Compound, Case, Method, Remark, "Pd 3d5/2 binding energy (referenced to the Fermi level, calibrated to one measured line) [eV]", Pd 3d5/2 core-level shift with respect to the substrate line [eV]
Pd(111) (clean surface), "surface Pd atom (bonded to 9 Pd, and to Cl of the adsorbate; level with the adsorbate-free surface's top heavy atom; one of 3 alike) beside reacted ClF3 (split into Cl (on Pd) and 3 × F (on Pd)), surface coverage 0.95 nm⁻²", RPBE ΔSCF on r²SCAN+rVV10 geometries, "its lab check passed, but had no case like this; other products may be lower", 334.99, -0.10